CdSiS3 in P3m1, sheet, 2 layers / LDA (remark: doubtful: it includes the strain energy of another functional's geometry) / cleavage energy 0.25 J m⁻²
orthorhombic HgCd2SeTe2 in Imm2, no. 44 / PBE / volume per atom 34.3 Å^3/atom
monoclinic Ge2Sn3SiN8 in Pm, no. 6, indium atom occupying a tin lattice site (site 2 of 3), 1 of 6 replaced / r²SCAN (remark: doubtful) / net spin magnetic moment per cell 0.997 μB
baddeleyite-type hafnium(IV) oxide, (001) slab, 10.5 Å thick film / HSE06@PBE / calculated bandgap energy 6.05 eV; vs observed: bulk HfO2 (monoclinic, P21/c): band gap 5.7 eV
trigonal AlGa2SbAs2 in P3m1, no. 156, (11-20) slab, 4.1 Å thick film / r²SCAN / ionisation energy 5.47 eV
cubic calcium dichloride in Fm-3m, no. 225 / SCAN / calculated direct gap Eg,dir 5.375 eV; vs observed: CaCl2 (Pnnm): band gap 10.5 eV (single crystal, XPS and quantum yield)
rhombohedral RbCsH2 in R-3m, no. 166 / RPBE / calculated direct gap Eg,dir 2.743 eV
monoclinic Al3In3Sb2P2As2 in Cm, no. 8 / PBE / calculated bandgap energy 0.58 eV
rhombohedral Al4P3Sb in R3m, no. 160, (11-20) slab, 9.9 Å thick film / PBEsol / mean nearest-neighbour (NN) spacing 2.382 Å / distance between the top and bottom atomic planes of the slab 9.286 Å / min. internuclear distance 2.316 Å
monoclinic Ga3In2Sb5 in Cm, no. 8 / PBE / unit cell dimension a 7.825 Å / lattice constant b 4.518 Å / c 18.64 Å
monoclinic HfSi2N4 in Pm, no. 6 / PBEsol / average distance between Hf and its 4 nearest neighbours 2.000 Å
tetragonal ZnCdMg2S4 in I-42m, no. 121, antimony atom occupying a zinc lattice site, (001)-oriented, in-plane biaxial strain of +1.2%, 1 of 4 sites doped / PBE (remark: doubtful: the moment doesn't fit the electron count, so bands are partly filled on this k-mesh) / net spin magnetic moment per cell 0.779 μB / maximum local spin moment 0.184 μB
trigonal Al2InN2P in P3m1, no. 156, (11-20) slab, 5.2 Å thick film / PET-MAD-S 1.6 (machine-learned potential) / γ_surf 1.10 J m⁻²
monoclinic Sn3Ge2Si4C3 in Cm, no. 8 / LDA / electronic DOS in a window of about ±0.4 eV centered on the Fermi energy 0.196 states/eV per atom
trigonal Mg4GeSiO8 in P3m1, no. 156, neutral native oxygen interstitial, 28 atoms per supercell, pure elements as reference / LAK (remark: doubtful: it includes the strain energy of another functional's geometry) / energy of formation 1.52 eV
CdSnF6 in R-3, neutral Sn-on-Cd antisite, 32-atom cell, from the pure elements / r²SCAN (remark: doubtful: it includes the strain energy of another functional's geometry) / energy of formation 0.46 eV
η-AuSn4 in Ccce, (001) surface, 13.3 Å film / PET-OMAD-S (machine-learned potential) / γ_surf 0.57 J m⁻²
NaLiO4 in P2/m, (110) surface, 7.6 Å film / PBEsol / calculated bandgap energy 0.00 eV
hexagonal LiNa3S4 in P-6m2, no. 187, (11-20) slab, 6.5 Å thick film / PBEsol / EA 3.00 eV
orthorhombic AuRbO2 in Cmcm, no. 63, (100) slab, 7.1 Å thick film / PBE / ionisation energy 3.65 eV
MnP-type platinum monosilicide / PBE / electronic DOS in a window of about ±0.2 eV centered on the Fermi energy 0.221 states/eV per atom
In2AlAs2Sb in P3m1, (11-20) surface, 8.6 Å film / PBE / ionisation energy 4.91 eV
Cd5HgS6 in Pm, neutral S vacancy (site 4 of 6), 24-atom cell, from the pure elements / LDA (remark: doubtful: it includes the strain energy of another functional's geometry) / energy of formation 2.53 eV
cubic CuAl3Sc4 in Im-3m, no. 229 / r²SCAN / volume per atom 18.9 Å^3/atom